TiZn16Ge15As8P24 [P1], wavelength: 850, thickness: 1000, diameter: 30, bias: 2, gap: own, bands: semilocal / AMSET (on r2SCAN's bands) / photodiode electron mobility μn 59.7 cm²/(V s) / hole drift mobility in the photodiode 300.5 cm²/(V s)